First-principles data

crystal	symmetry	theory	resistivity times mean free path, ρλ (along c) [10⁻¹⁶ Ω m²]
tetragonal Ni2Mg2Ca	I4/mmm, #139	r2SCAN	9.429